First-principles data

When the reaction Hf(NEtMe)4 → C12H31HfN4* + H* (by C-H scission; Hf(NEtMe)4 = tetrakis(ethylmethylamido)hafnium) on bare (0001) face of ruthenium (1.01 nm² supercell, gas pressure 10 Pa) is calculated with transition-state theory on rev-vdW-DF2//r2SCAN+rVV10 (remark: this method missed its lab check on sticking probabilities; crowded by its periodic images), the log10 of the site-normalised net rate (s⁻¹) at 150 °C, parallel reactions not considered is 4.1, the log10 of the site-normalised net rate (s⁻¹) at 250 °C, parallel reactions not considered is 4.1, the log10 of the site-normalised net rate (s⁻¹) at 350 °C, parallel reactions not considered is 4.0 and the log10 of the site-normalised net rate (s⁻¹) at 450 °C, parallel reactions not considered is 4.0.
When the reaction Si-H* + BuSH → Si-SBu* + H2 (BuSH = butanethiol) on α-cristobalite SiO2(101) with 4.9 Si-H per nm² (1.63 nm² cell, gas at 10 Pa) is calculated with transition-state theory on ωB97M-V//r2SCAN+rVV10 (remark: r2SCAN+rVV10 missed its lab check on sticking probabilities), the log10 of the site-normalised net rate (s⁻¹) at 150 °C, parallel reactions not considered is -22.0, the log10 of the site-normalised net rate (s⁻¹) at 250 °C, parallel reactions not considered is -18.0, the log10 of the site-normalised net rate (s⁻¹) at 350 °C, parallel reactions not considered is -15.2 and the log10 of the site-normalised net rate (s⁻¹) at 450 °C, parallel reactions not considered is -13.2.
When the reaction O-H* + HfCl4 → O-HfCl3* + HCl at a full inhibitor layer of bis(dimethylamino)dimethylsilane (bound by SiMe2(NMe2)2 + H* → SiC4H12N* + C2H7N; 2.0 per nm²) on amorphous TiO2 surface with an OH density of 4.1 nm⁻² (1.46 nm² supercell, gas pressure 10 Pa) is calculated with transition-state theory on rev-vdW-DF2//r2SCAN+rVV10 (remark: not checked against measurements; from a constrained structure, not a true saddle; one patch of a glass that a learned potential made; the products lie above the transition state; the separated products may be too high; with estimated vibrations), the log10 of the site-normalised net rate (s⁻¹) at 150 °C, parallel reactions not considered is 3.4, the log10 of the site-normalised net rate (s⁻¹) at 250 °C, parallel reactions not considered is 3.0 and the log10 of the site-normalised net rate (s⁻¹) at 350 °C, parallel reactions not considered is 2.6.
We ran transition-state theory on ωB97M-V//r2SCAN+rVV10 on the reaction MoO2Cl2 → MoO2Cl* + Cl* at a full inhibitor layer of (dimethylamino)trimethylsilane (bound by SiMe3(NMe2) + H* → SiC3H9* + C2H7N; 3.4 per nm²), less one molecule per cell, on amorphous InGaZnO4 surface with an OH density of 6.9 nm⁻² (1.16 nm² supercell, gas pressure 10 Pa) (remark: not checked against measurements; one patch of a glass that a learned potential made; the product can fall back, so it assumes a further step that takes 1 s; the slab has a lower form; with estimated vibrations) and found that its log10 of the site-normalised net rate (s⁻¹) at 250 °C, parallel reactions not considered is 4.1, its log10 of the site-normalised net rate (s⁻¹) at 400 °C, parallel reactions not considered is 0.7 and its log10 of the site-normalised net rate (s⁻¹) at 550 °C, parallel reactions not considered is -1.8.
When the reaction Hf(NMe2)4 → Hf(NMe2)3* + NMe2* (Hf(NMe2)4 = tetrakis(dimethylamido)hafnium) at a full inhibitor layer of methanesulfonic acid (bound by MeSO3H → CH3SO3* + ½ H2; 5.4 per nm²) on bare (111) face of copper (1.48 nm² supercell, gas pressure 10 Pa) is calculated with transition-state theory on r2SCAN+rVV10 (remark: not checked against measurements; a by-product's leaving isn't counted; a lower path may exist; other bonds change too; the inhibitors move aside, over an unknown barrier; the product can fall back, so it assumes a further step that takes 1 s; the reference layer relaxed to a lower form; with estimated vibrations), the log10 of the site-normalised net rate (s⁻¹) at 150 °C, parallel reactions not considered is -18.5, the log10 of the site-normalised net rate (s⁻¹) at 250 °C, parallel reactions not considered is -18.5 and the log10 of the site-normalised net rate (s⁻¹) at 350 °C, parallel reactions not considered is -18.5.
When the reaction O-H* + SiMe3(NMe2) → O-SiMe3* + HNMe2 (SiMe3(NMe2) = (dimethylamino)trimethylsilane) on amorphous Ta2O5 with 4.7 OH per nm² (1.27 nm² cell, gas at 10 Pa) is calculated with transition-state theory on optB88-vdW//r2SCAN+rVV10 (remark: r2SCAN+rVV10 missed its lab check on sticking probabilities; a lower path may exist; one patch of a glass that a learned potential made; the slab has a lower form; with estimated vibrations), the log10 of the site-normalised net rate (s⁻¹) at 150 °C, parallel reactions not considered is 4.4, the log10 of the site-normalised net rate (s⁻¹) at 250 °C, parallel reactions not considered is 4.3, the log10 of the site-normalised net rate (s⁻¹) at 350 °C, parallel reactions not considered is 4.1 and the log10 of the site-normalised net rate (s⁻¹) at 450 °C, parallel reactions not considered is 3.6.
We ran transition-state theory on r2SCAN+rVV10 on the reaction [C2H6N]* + Ru(C6H6)(chd) → [C2H6N]Ru(C6H6)* + chd (Ru(C6H6)(chd) = (benzene)(1,3-cyclohexadiene)ruthenium) at a full inhibitor layer of bis(dimethylamino)dimethylsilane (bound by SiMe2(NMe2)2 → SiC4H12N* + C2H6N*; 1.1 per nm²) on clean TiN(100) (1.78 nm² supercell, gas pressure 10 Pa) (remark: not checked against measurements; a spectator ligand has slipped on or left its metal; from a constrained structure, not a true saddle; its electronic state is in doubt; the true top may be higher; with estimated vibrations) and found that its log10 of the site-normalised net rate (s⁻¹) at 150 °C, parallel reactions not considered is -24.8, its log10 of the site-normalised net rate (s⁻¹) at 250 °C, parallel reactions not considered is -20.2 and its log10 of the site-normalised net rate (s⁻¹) at 350 °C, parallel reactions not considered is -17.1.
When the reaction O-H* + HfCl4 → O-HfCl3* + HCl on amorphous HfO2 surface with an OH density of 6.7 nm⁻² (1.19 nm² supercell, gas pressure 10 Pa) is calculated with transition-state theory on r2SCAN+rVV10 (remark: this method missed its lab check on sticking probabilities; one patch of a glass that a learned potential made), the log10 of the site-normalised net rate (s⁻¹) at 150 °C, parallel reactions not considered is -0.6, the log10 of the site-normalised net rate (s⁻¹) at 250 °C, parallel reactions not considered is 1.9, the log10 of the site-normalised net rate (s⁻¹) at 350 °C, parallel reactions not considered is 3.5 and the log10 of the site-normalised net rate (s⁻¹) at 450 °C, parallel reactions not considered is 4.0.